With B3LYP-D4/C-PCM, we obtain for the second reaction intermediate of aqueous-phase cleavage of GaF₂(H₂O)-OGa(OH)₂(H₂O), a Ga₂O₃ cluster model, at the Ga-O bond by HF accompanied by H₃O⁺ (3 further explicit waters, etchant at 1 mol/L, its parts already together, a path on which the metal first binds the new group; at this point: with the bond whole and a new group other than water on the metal) a Ga(central)–O(leaving) bond length of 2.403 angstrom.